Q: What does HSE06 ΔSCF on r²SCAN+rVV10 geometries give for an N atom (in C3H12HfN3; bonded to 2 H and Hf; one of 2 alike) of the adsorbed product of the step N-Hf(NH2)(NEtMe)2* + NH3 → N-Hf(NH2)2(NEtMe)* + HNEtMe (earlier: Hf(NEtMe)4 binds at N-H and loses NEtMe as HNEtMe, then NH3 replaces the grafted group's NEtMe with NH2, releasing HNEtMe) on β-Si3N4(0001) with 6.0 NH2 and 6.0 NH per nm² (coverage 0.67 per nm²) (remark: its lab check passed, but had no case like this; the product may have lower forms)?
A: The BE(N 1s) relative to E_vac of the surface prior to adsorption (single-line experimental calibration) is 401.33 eV and the N 1s binding energy shift relative to the substrate peak is 0.89 eV.

Q: What does r²SCAN ΔSCF on r²SCAN+rVV10 geometries give for an N atom (in C4H13N2Si; bonded to 2 C and Si; accepting an H bond from O) of the adsorbed product of the step O-H* + SiH(NMe2)3 → O-SiH(NMe2)2* + HNMe2 on non-crystalline SiO2 carrying 4.1 OH per nm² of surface (coverage 0.69 × 10¹⁴ cm⁻²) (remark: its lab check passed, but had no case like this; one small patch, and a learned potential made the glass; the surface is metastable, as it has a lower form; the product may have lower forms)?
A: The BE(N 1s) relative to E_vac of the surface prior to adsorption (single-line experimental calibration) is 404.62 eV.